Simulation summary

## the Σ33 (714)[11-2] symmetric tilt grain boundary in CsCl-type RuAl
RPBE results
remark: not checked against measurements
GB energy: 1.573 J m-2